First-principles data

K2PtTe2 (space group Immm) was studied in r²SCAN+rVV10, where its bulk elastic modulus equals 28 GPa.